LDA gives a (110)-oriented surface of FeMn in Pm-3m (11.6 Å film) (remark: doubtful) a magnetic moment of 1.15 Bohr magnetons per atom.